DFT results

According to HSE06-D3(BJ)//r2SCAN+rVV10, the etch step (*O)3Si(OH) + HCOOH(g) → (*O)2Si(OCHO)(OH) + *OH (HCOOH breaking the Si-O back bond) on α-cristobalite SiO₂(101) at a single-silanol coverage of 4.9 groups/nm² (1.63 nm² surface cell) (remark: not checked against measurements) has a pre-reaction adsorption energy (negative = favorable) of -0.83 eV, an E(product) − E(separated reactants) of 0.71 eV and a reaction energy from separated reactants to product at the most favorable site found of -0.10 eV.
At the r2SCAN+rVV10 level, the reaction C2H4(g) → C2H4* (addition to dangling bonds; one C atom bonds to each site) at neighbouring atoms of two dimers in one row (bare Si and bare Si) on clean Si(001) 2×1 (2.36 nm² surface cell) (remark: not checked against measurements) shows an adsorption energy prior to reaction, negative for binding of -0.85 eV.
At the RPBE//r2SCAN+rVV10 level, the etch step (*Ge)SiF3 + HF(g) → *GeH + SiF4(g) (HF breaking the last Si-Ge back bond; once the site has reacted with 2 HF) on Si₀.₅Ge₀.₅(100)-(2×1), with one H on each dimer atom (reactant-state bonds at one Si centre: r(Si–F) = 1.58/1.59/1.59 Å, r(Si–Ge) = 2.37 Å, cell area = 1.22 nm²) (remark: not checked against measurements; one random arrangement of the alloy) shows a pre-reaction adsorption energy, negative for a bound state of -0.01 eV, an E_rxn, isolated reactants to isolated products of -1.60 eV, a ΔE from separated reactants to adsorbed products, prior to desorption of -1.36 eV and an energy of the desorbed gaseous product relative to its adsorbed state of -0.24 eV.